ordered Hf<sub>0.5</sub>Zr<sub>0.5</sub>N in P-6m2, -1% isotropic strain within the (0001) plane
functional: DFT (PBEsol)
volume per atom: 11 Å³ per atom